{"compound": "Fr₄Se₄Zr", "space_group": "I4̄2m", "method": "r2SCAN+SOC", "spin-orbit split-off energy [eV]": 0.31, "spin splitting of the valence band [meV]": 3, "k-linear spin-splitting coefficient of the valence band [eV Å]": 0.07, "CB spin splitting [meV]": 0.00}
{"compound": "Ga₃In₂Mg₄", "space_group": "C2/m", "method": "r2SCAN", "gallium 4p occupation number per atom": 2.5, "band center ε_4p − EF of occupied Ga states [eV]": -3.20}
{"compound": "ordered Na₀.₅Li₀.₅CaCl₃", "space_group": "R3", "method": "r2SCAN+rVV10", "VB1–VB2 splitting [eV]": 0.00}
{"compound": "AsNbPd₅", "space_group": "P4/mmm", "method": "r2SCAN", "ΔEf [eV/atom]": -0.37}
{"compound": "Ca₂Ir₂P", "space_group": "C2/c", "method": "r2SCAN", "elastic shear modulus [GPa]": 39.9, "Young's modulus E [GPa]": 106, "Poisson's ratio ν": 0.33, "density [g/cm3]": 8.32, "bulk modulus under hydrostatic loading [GPa]": 96.0, "universal anisotropy factor AU": 0.63}
{"compound": "Mg4Pd15Te", "space_group": "P4/mmm", "method": "r2SCAN", "palladium 4d occupation number per atom": 9.4, "band center ε_4d − EF of occupied Pd states [eV]": -2.60, "tellurium 5s occupation number per atom": 1.8, "band center ε_5s − EF of occupied Te states [eV]": -12.33, "tellurium 5p occupation number per atom": 3.8, "band center ε_5p − EF of occupied Te states [eV]": -5.48}
{"compound": "cubic perovskite CsCaBr3", "space_group": "Pm-3m", "method": "r2SCAN+rVV10", "conduction-band effective mass [m₀]": 0.44}
{"compound": "BaF₁₁Ta₂", "space_group": "Ibam", "method": "r2SCAN", "barium 5p occupation number per atom": 5.9, "band center ε_5p − EF of occupied Ba states [eV]": -13.93, "tantalum 5d occupation number per atom": 2.2, "band center ε_5d − EF of occupied Ta states [eV]": -8.07, "fluorine 2p occupation number per atom": 5.5, "band center ε_2p − EF of occupied F states [eV]": -7.58}